[HSE] Co8Al(100) slab (space group I4/mmm, No. 139), 11.1 Å thick layer (remark: doubtful: it includes the strain energy of another functional's geometry): surface energy σ = 2.38 J m-2